{"compound": "Cu2O", "space_group": "#224", "system": "H interstitial defect, net spin 0 μB at charge +1 and 1 μB at charge 0, in a metastable form at charge +1", "method": "HSE06 + one-dimensional multiphonon theory", "remark": "other routes probably dominate; depends on where the coupling is taken; such values missed their lab check badly, and real capture can be far faster", "direct NMP hole capture cross section, 300 K, charge state 0 [cm²]": 1.4e-18, "direct NMP hole capture cross section, 150 K, charge state 0 [cm²]": 8.4e-19, "direct NMP hole capture cross section, 450 K, charge state 0 [cm²]": 2.2e-18, "direct multiphonon hole capture coefficient at 300 K for the defect in charge state 0 [cm³/s]": 1.2e-11, "local Arrhenius activation energy of the cross-section for capturing a hole at charge 0, near 300 K [eV]": 0.03}